First-principles data

Formula	Symmetry	Functional	Result
Yb2Co3Ga9	Cmcm, No. 63	DFT (r2SCAN)	average Bader charge of Yb 1.34 e; average Bader charge of Co -0.54 e; average Bader charge of Ga -0.12 e
CaMgAu4	C2/m, No. 12	DFT (r2SCAN)	average Bader charge of Ca 1.42 e; average Bader charge of Mg 1.64 e; average Bader charge of Au -0.76 e